V-Mo-Ru compound V5MoRu4 (space group P4/mmm, no. 123) | r2SCAN+SOC | magnetic anisotropy constant -0.017 MJ/m³ | magnetic anisotropy energy -0.0049 meV per magnetic atom | spin magnetisation 0.20 T